Calculated properties

formula & space group & case & method & remark & result \\
\hline
TaRuCoCu intermetallic & Pmmm, #47 & - & r2SCAN+SOC & - & density of states within about 0.2 eV of the Fermi level 0.430 states/eV per atom; largest spin moment on one atom 1.092 μB; largest orbital moment on one atom, in size 0.058 μB \\
CdZr3Se & Cmcm & - & r2SCAN+D3(BJ)-ATM & - & density of states within about 0.2 eV of the Fermi level 0.768 states/eV per atom \\
V₆WPd intermetallic & I4/mmm, #139 & - & SevenNet-0 (machine-learned potential) & - & lowest optical phonon at the zone centre (negative if imaginary) 38.32 cm⁻¹ \\
MnCo₄Ga₃ intermetallic & Pmmm, #47 & - & PBEsol+DMFT & - & largest lasting moment of a d shell in the paramagnet 3.445 μB; largest instantaneous moment of a d shell 3.624 μB \\
TiSn3O8 & Immm & -1% biaxial strain in the (001) plane & MACE-MPA-0 (machine-learned potential) & - & volume 12 Å³/atom \\
AuAg₂In₂ intermetallic & I4mm, #107 & - & optB88-vdW & doubtful: the k-mesh, or the interpolation on it, may be too coarse & density of states within about 0.2 eV of the Fermi level 0.260 states/eV per atom \\
ordered KIn₀.₅Ga₀.₅Te₂ & I4̄, #82 & ordering with I4̄ symmetry, 100% of pairs unlike & HSE & - & computed band gap 2.1 eV \\
Al₂CoIr₂FeZr₂ & P4̄m2, #115 & using the Ti₂FeIr₂CoAl₂ cell parameters & r²SCAN & - & net moment 0.1 μB/atom \\